Computed values

With r2SCAN, we obtain for the interfacial boron interstitial in coincidence-matched tetragonal WSi₂(110)/3C-SiC(111) with the SiC slab terminated by Si (Γ = 1/0.71 atoms/nm², 4:9 interface supercell, twisted by 0.2°, SiC lattice strained -1.7% and -2.5%) (remark: not checked against measurements; an idealized interface, with no sites tried inside the SiC) an E_seg,FS (interstitial site in bulk WSi₂, solute on the WSi₂ fracture surface, negative if favourable) of -2.82 eV.